Crystal & Space group & Case & Method & Near-Fermi-level density of states (DOS, window half-width ≈ 0.4 eV) [states/eV per atom] \\
\hline
BaIrPdIn$_2$ & Cmme, orthorhombic & Cd substitutional on In (5-fold site), 1 in 12 & GGA-PBEsol & 0.527 \\
Cd2OTe & I-42d & - & HSE & 0.066 \\